Within G0W0@PBEsol on r2SCAN+rVV10 geometries, the perovskite phase of BaTiO₃ ((111)-oriented film, in-plane lattice constants fixed to those of SrRuO₃, space group R3m) (remark: not checked against measurements) is found to have a theoretical band gap of 4.08 eV.
The C_Al defect in wurtzite aluminum nitride (charge +2, spin 1/2, about Cs symmetry, nucleus: Al with 4 N at 1.88 to 1.90 Å, 3.37 Å from the atom with the most spin) was studied in HSE06 (remark: the isotropic part lacks core polarization), where its principal ²⁷Al hyperfine coupling of smallest magnitude equals 0.19 MHz, its principal ²⁷Al hyperfine coupling of second-largest magnitude equals 0.28 MHz and its aluminum-27 A-tensor principal value with the largest magnitude equals 2.01 MHz.
an O vacancy with added 2 H near the interface of amorphous Al2O3 on β-Ga2O3(-201) (in the amorphous Al₂O₃, 1.1 Å away from interface 1) was studied in r²SCAN (remark: one site in one model; includes a wider rearrangement of the stack; not checked against measurements), where its binding energy (positive if bound) relative to 2 free H atoms (Fermi level at the CBM of β-Ga2O3) equals 4.62 eV.
Within HSE06 (partly with r2SCAN force constants) + T-matrix and Boltzmann transport, Hf on C's site in 3C-SiC in F-43m (neutral, Hf relaxed off the site, like an interstitial beside a vacancy, 1e20 defects/cm³) (remark: the same calculation in r2SCAN missed its lab check; may not be converged in the phonon mesh; from a small supercell, whose images affect the defect strongly) is found to have a phonon thermal conductivity at room temperature with the defect's mass mismatch but unchanged force constants of 173 W m-1 K-1 and a phonon thermal conductivity at room temperature with defect-induced force-constant changes but no mass difference of 213 W m-1 K-1.